Compound & Symmetry & Method & Calculated minimum direct energy gap [eV] & VBM quasiparticle weight Z & Renormalisation factor Z at the conduction-band minimum & Calculated band gap with SOC [eV] & Calculated SOC-corrected minimum direct gap [eV] & observed \\
\hline
CaTa$_2$O$_6$ (calcium metatantalate) & Pnma & GW (G₀W₀@r2SCAN) & 5.57 & 0.76 & 0.81 & 5.54 & 5.54 & CaTa2O6 (phase not stated): band gap 4.0 eV \\